a (001)-oriented GeSi₃ surface (C2/m, monoclinic) (H-capped slab of thickness 13.4 Å) was studied in PET-MAD-S 1.6 (machine-learned potential), where its surface energy γ relative to the bulk crystal and gas-phase H₂ equals 0.599 J/m².
a (0001)-oriented 4H-Ge surface (H-capped slab of thickness 20.0 Å) was studied in DFT (PBE), where its surface energy γ relative to the bulk crystal and gas-phase H₂ equals 0.241 J/m².
a (101̄0)-oriented 2H-SiC surface (H-capped slab of thickness 16.0 Å) was studied in DFT (PBE) (remark: doubtful: it includes the strain energy of another functional's geometry), where its surface energy γ relative to the bulk crystal and gas-phase H₂ equals -0.071 J/m².
Within PET-OMat-S (machine-learned potential), a (112̄0)-oriented Ge₃Sn surface (P3m1, trigonal) (H-capped slab of thickness 6.2 Å) is found to have a surface energy γ relative to the bulk crystal and gas-phase H₂ of 0.262 J/m².
Within DFT (PBEsol), a (112̄0)-oriented Sn₂SiGe₃ surface (P3m1, trigonal) (H-capped slab of thickness 8.4 Å) is found to have a surface energy γ relative to the bulk crystal and gas-phase H₂ of 0.337 J/m².
a (010)-oriented SiGe surface (Pmm2, orthorhombic) (H-capped slab of thickness 13.9 Å) was studied in DFT-LDA, where its surface energy γ relative to the bulk crystal and gas-phase H₂ equals 0.068 J/m².
Within PET-OMAD-S (machine-learned potential), a (112̄0)-oriented Ge₃Si surface (P3m1, trigonal) (H-capped slab of thickness 12.0 Å) is found to have a surface energy γ relative to the bulk crystal and gas-phase H₂ of 0.273 J/m².
a (001)-oriented SnGe surface (Pmma, orthorhombic) (H-capped slab of thickness 12.3 Å) was studied in DFT (PBE) (remark: doubtful: it includes the strain energy of another functional's geometry), where its surface energy γ relative to the bulk crystal and gas-phase H₂ equals 0.815 J/m².
Within PET-OMAD-S (machine-learned potential), a (100)-oriented SnSi₂Ge₃ surface (I4̄m2, tetragonal) (H-capped slab of thickness 6.1 Å) is found to have a surface energy γ relative to the bulk crystal and gas-phase H₂ of 0.261 J/m².
Within MACE-MPA-0 (machine-learned potential), the (001) surface of Sn2GeSi (C2/m) (15.0 Å film, hydrogen-capped) is found to have a surface energy γ relative to the bulk crystal and gas-phase H₂ of 0.672 J/m².
The (001) surface of SnSiGe2 (C2/m) (14.2 Å film, hydrogen-capped) was studied in MACE-MPA-0 (machine-learned potential), where its surface energy γ relative to the bulk crystal and gas-phase H₂ equals 0.358 J/m².
The (0001) surface of hexagonal diamond Sn (P63/mmc) (7.6 Å film, hydrogen-capped) was studied in DFT (PBEsol), where its surface energy γ relative to the bulk crystal and gas-phase H₂ equals 0.368 J/m².
Within DFT (PBEsol), a (112̄0)-oriented Sn₃Si surface (P3m1, trigonal) (H-capped slab of thickness 8.8 Å) is found to have a surface energy γ relative to the bulk crystal and gas-phase H₂ of 0.311 J/m².
a (010)-oriented Ge₅Si surface (Imm2, orthorhombic) (H-capped slab of thickness 18.2 Å) was studied in MACE-MPA-0 (machine-learned potential), where its surface energy γ relative to the bulk crystal and gas-phase H₂ equals 0.310 J/m².
a (100)-oriented Si₃GeSn₂ surface (Imm2, orthorhombic) (H-capped slab of thickness 4.1 Å) was studied in DFT (PBEsol), where its surface energy γ relative to the bulk crystal and gas-phase H₂ equals 0.236 J/m².
Within SevenNet-0 (machine-learned potential), a (110)-oriented SnGe₅ surface (C2/m, monoclinic) (H-capped slab of thickness 7.9 Å) is found to have a surface energy γ relative to the bulk crystal and gas-phase H₂ of 0.148 J/m².
a (001)-oriented diamond cubic Si surface (H-capped slab of thickness 14.9 Å) was studied in MACE-MPA-0 (machine-learned potential), where its surface energy γ relative to the bulk crystal and gas-phase H₂ equals 0.525 J/m².
Within SevenNet-0 (machine-learned potential), a (101̄0)-oriented SnC surface (P6₃mc, hexagonal) (H-capped slab of thickness 6.2 Å) is found to have a surface energy γ relative to the bulk crystal and gas-phase H₂ of -0.071 J/m².
Within r2SCAN meta-GGA, the (010) surface of SnGe2C3 (Imm2) (5.0 Å film, hydrogen-capped) is found to have a surface energy γ relative to the bulk crystal and gas-phase H₂ of -0.270 J/m².
a (112̄0)-oriented SnSi₃ surface (R3m, rhombohedral) (H-capped slab of thickness 4.1 Å) was studied in DFT (PBE), where its surface energy γ relative to the bulk crystal and gas-phase H₂ equals 0.130 J/m².
a (112̄0)-oriented Si₃Ge₂Sn surface (P3m1, trigonal) (H-capped slab of thickness 4.0 Å) was studied in r2SCAN meta-GGA (remark: doubtful: it includes the strain energy of another functional's geometry), where its surface energy γ relative to the bulk crystal and gas-phase H₂ equals 0.195 J/m².
Within DFT (PBE), a (112̄0)-oriented GeSi₅ surface (P3m1, trigonal) (H-capped slab of thickness 5.9 Å) is found to have a surface energy γ relative to the bulk crystal and gas-phase H₂ of 0.157 J/m².
Within DFT (PBEsol), a (100)-oriented Ge₄Si surface (C2/m, monoclinic) (H-capped slab of thickness 11.5 Å) is found to have a surface energy γ relative to the bulk crystal and gas-phase H₂ of 0.428 J/m².
A (101̄1)-oriented surface of lonsdaleite (C) (P6₃/mmc, hexagonal) (H-capped slab of thickness 4.8 Å) was studied in DFT (PBE), where its surface energy γ relative to the bulk crystal and gas-phase H₂ equals -0.947 J/m².
a (001)-oriented Ge₂Si₃ surface (C2/m, monoclinic) (H-capped slab of thickness 5.3 Å) was studied in MACE-MPA-0 (machine-learned potential), where its surface energy γ relative to the bulk crystal and gas-phase H₂ equals 0.297 J/m².
Within PET-MAD-S 1.6 (machine-learned potential), a (112̄0)-oriented Si₂GeSn surface (R3m, rhombohedral) (H-capped slab of thickness 8.2 Å) is found to have a surface energy γ relative to the bulk crystal and gas-phase H₂ of 0.241 J/m².
Within DFT (PBEsol), the (110) surface of SiSn (F-43m) (8.5 Å film, hydrogen-capped) is found to have a surface energy γ relative to the bulk crystal and gas-phase H₂ of 0.314 J/m².
Within DFT (PBEsol), a (010)-oriented SnSi₅ surface (Imm2, orthorhombic) (H-capped slab of thickness 17.8 Å) is found to have a surface energy γ relative to the bulk crystal and gas-phase H₂ of 0.186 J/m².